DFT results

Cu2SiTe3 in Cc, No. 9 | HSE06 (remark: doubtful: it includes the strain energy of another functional's geometry) | enthalpy of formation -0.19 eV/atom
RuNi in P3m1, No. 156 | PBEsol | enthalpy of formation 0.12 eV/atom
In8Sn3 in C2/m, No. 12 | PBEsol | enthalpy of formation 0.00 eV/atom
MnS5F in P1, No. 1, two-dimensional structure, number of layers: 1 | LDA (remark: doubtful: it includes the strain energy of another functional's geometry) | enthalpy of formation -0.50 eV/atom
La3PdGa3Ge2 in P-62m | HSE06 (remark: doubtful: it includes the strain energy of another functional's geometry) | enthalpy of formation -0.87 eV/atom
Mg3Ga in Cmcm, No. 63 | HSE06 (remark: doubtful: it includes the strain energy of another functional's geometry) | enthalpy of formation -0.11 eV/atom
Co2Pt2Cu in Imm2, No. 44 | PET-OMat-S (machine-learned potential) | enthalpy of formation -0.01 eV/atom
Ra2PdO3 in Immm, No. 71 | PBEsol | enthalpy of formation -1.89 eV/atom